First-principles data

According to r2SCAN+rVV10, a neutral C atom on As's site in clean AlAs(001)-c(4×4)β surface (1.28 nm² surface cell) (remark: this method missed its lab check; a carrier lies partly on the slab's underside; may include the trapping of the dopant's carrier) has a 8th-to-top-layer segregation energy (negative if favourable) of 0.69 eV, a segregation energy from the eighth atomic layer to the second atomic layer (a fourfold site next to two anions) (negative if favourable) of -0.01 eV, a segregation energy from the eighth atomic layer to the second atomic layer (a threefold site next to one anion) (negative if favourable) of 0.10 eV, a 8th-to-4th-layer segregation energy (negative if favourable) of -0.66 eV and an E_seg(8→6) (negative = favourable) of 0.00 eV.